{"formula": "Cu₂PdCl₄", "sg": "#12", "case": "non-spin-polarized", "xc": "HSEsol", "E_f [eV per atom]": -0.6}
{"formula": "NaSnP", "sg": "P63mc", "xc": "HSE", "theoretical Eg (direct) [eV]": 1.53, "density ρ [g cm⁻³]": 3.64, "decomposition energy ΔEd (compound minus competing phases) [meV/atom]": 29}